Simulation summary

Cl-covered Si(001)-(2×1) with rebonded SB step edges, apart from the reacting sites, reaction CH3* + H* → CH4(g) (recombinative desorption) at two neighbouring rebonded atoms at a step's foot (Si-CH3 and Si-H), 4.73 nm² cell by transition-state theory on r2SCAN+rVV10 (remark: this method missed its lab check on barriers; a state with two lone dangling bonds may have a lower, spin-polarized form) -> common logarithm of the reaction rate constant over the barrier (s⁻¹) at T = 400 °C -8.6, common logarithm of the reaction rate constant over the barrier (s⁻¹) at T = 600 °C -3.6, common logarithm of the reaction rate constant over the barrier (s⁻¹) at T = 800 °C -0.4, common logarithm of the reaction rate constant over the barrier (s⁻¹) at T = 1000 °C 1.8